First-principles data

orthorhombic ordered CsBr₀.₂Cl₀.₈ (space group Cmm2, #35) | PBE | density ρ: 1.86 g/cc | decomposition energy (negative if stable): 60 meV atom⁻¹ | cohesive energy: 2.98 eV atom⁻¹
TmCu4Au (space group F-43m) | r2SCAN | density ρ: 11.96 g/cc | decomposition energy (negative if stable): -25 meV atom⁻¹ | total DOS at the Fermi energy: 0.54 per eV per atom
Cs3PdSb (space group I-43m) | r2SCAN+rVV10 | density ρ: 4.98 g/cc | decomposition energy (negative if stable): 200 meV atom⁻¹ | cohesive energy: 2.18 eV atom⁻¹ | total DOS at the Fermi energy: 0.14 per eV per atom
monoclinic intermetallic K₄Au₅Sn (space group C2/m, #12) | r2SCAN | density ρ: 7.42 g/cc | cohesive energy: 2.72 eV atom⁻¹ | total DOS at the Fermi energy: 0.22 per eV per atom
HfMn (space group Pm-3m), no spin | r2SCAN | density ρ: 12.52 g/cc | cohesive energy: 4.70 eV atom⁻¹ | total DOS at the Fermi energy: 1.084 per eV per atom
monoclinic cesium chromium fluoride CsCrF₃ (space group C2/c, #15) | r2SCAN+U | density ρ: 4.10 g/cc | decomposition energy (negative if stable): 89 meV atom⁻¹
Ar2NaIF6 (space group Fm-3m) | r2SCAN | density ρ: 3.25 g/cc | decomposition energy (negative if stable): 58 meV atom⁻¹ | cohesive energy: 2.31 eV atom⁻¹
rhombohedral thorium titanium nitride ThTi₂N₄ (space group R3̄m, #166) | r2SCAN | density ρ: 6.76 g/cc | decomposition energy (negative if stable): 77 meV atom⁻¹ | cohesive energy: 6.60 eV atom⁻¹